First-principles data

1. a-In–Ga–Zn–O with cation ratio In:Ga:Zn = 5:1:3, O atom (bonded to 3 In; 3.98 Å from the defect) at an O vacancy holding one H (charge -1; as H on metal; the missing O was bonded to 2 In, 1 Ga and 1 Zn; nearest metals Ga at 1.8 Å, In at 2.1 Å, In at 2.2 Å, Zn at 2.2 Å and In at 3.5 Å): LAK on r2SCAN geometries (remark: such values missed their lab check; a learned potential made the glass; it may ionize in a larger cell; metals trap two of the electrons, and in HSE06 such forms are almost never as stable as charge +1; the sign means little, as η is near 1) ¹⁷O quadrupolar coupling constant C_Q -3.83 MHz
2. LaF3(0001), ligand transfer F* + SiHCl3 → Cl* + SiHFCl2, which hands Cl to a top La atom (originally bonded to 9 F), 1.33 nm² cell: HSE06-D3(BJ)//r2SCAN+rVV10 (remark: r2SCAN+rVV10 missed its lab check on barriers; a higher saddle may lie on the way; other bonds change too) activation energy from the adsorbed state 0.16 eV, apparent activation barrier relative to the separated reactants -0.72 eV, ETS − E_products(ads) 0.52 eV